Calculated properties

the zirconium tantalum gallium carbide ZrTaGaC (space group #164) was studied in DFT (r2SCAN) (remark: without LO-TO splitting), where its ω_max(Γ) equals 629 cm^-1.